First-principles data

formula  space group  system  functional  remark  result
ScAlN2  Pm  neutral Al vacancy (site 3 of 4), 32-atom cell  PBEsol  doubtful: the cell, or its vacuum, may be too small for this result  net spin magnetic moment per cell 1 Bohr magnetons; largest atomic spin magnetic moment 0.226 Bohr magnetons
rocksalt SrO  -  Rb replacing Sr, 1 of 16 replaced  vdW-DF-cx  -  net spin magnetic moment per cell 0.996 Bohr magnetons; largest atomic spin magnetic moment 0.138 Bohr magnetons
CrPd14Ga  P4/mmm  neutral Cr-on-Pd antisite (site 2 of 5), 32-atom cell  HSE06  doubtful  net spin magnetic moment per cell 6.449 Bohr magnetons
Y3Fe4B4C3  No. 139  F replacing B (site 1 of 2), 12.5% F doping  HISS  -  net spin magnetic moment per cell 17.27 Bohr magnetons; largest atomic spin magnetic moment 2.740 Bohr magnetons
BaVO2H  No. 47  F replacing O, 1 of 12 replaced  HSEsol  -  net spin magnetic moment per cell 13 Bohr magnetons; largest atomic spin magnetic moment 1.679 Bohr magnetons
HgI2Cl  P1  Se substituting for I (site 3 of 4), 1 in 16  r2SCAN+D3(BJ)  -  net spin magnetic moment per cell 1 Bohr magnetons; largest atomic spin magnetic moment 0.424 Bohr magnetons
Gd3AlO6  No. 36  neutral O vacancy defect (site 4 of 4), supercell size: 40 atoms  r²SCAN  -  net spin magnetic moment per cell 84 Bohr magnetons; largest atomic spin magnetic moment 6.923 Bohr magnetons
LiFeTi2O6  R3  Zn substituting for Li, 1 in 4  r²SCAN  not the ground state  net spin magnetic moment per cell 19 Bohr magnetons; largest atomic spin magnetic moment 3.996 Bohr magnetons
SrSeO3  No. 62  Sb replacing Se, 12.5% Sb doping  WC  -  net spin magnetic moment per cell 1 Bohr magnetons; largest atomic spin magnetic moment 0.292 Bohr magnetons
FeIr6Pt  No. 123  neutral Fe vacancy defect, supercell size: 32 atoms  r2SCAN+rVV10  doubtful  net spin magnetic moment per cell 8.349 Bohr magnetons
In3Ga4PAs6  No. 1  neutral Ga vacancy defect (site 4 of 4), supercell size: 28 atoms  r2SCAN+rVV10  doubtful  net spin magnetic moment per cell 0.475 Bohr magnetons; largest atomic spin magnetic moment 0.074 Bohr magnetons
Ga6N2P3As  No. 156  neutral P vacancy defect (site 1 of 3), supercell size: 36 atoms  r2SCAN+D3(BJ)-ATM  doubtful: the moment doesn't fit the electron count, so bands are partly filled on this k-mesh  net spin magnetic moment per cell 1.102 Bohr magnetons; largest atomic spin magnetic moment 0.200 Bohr magnetons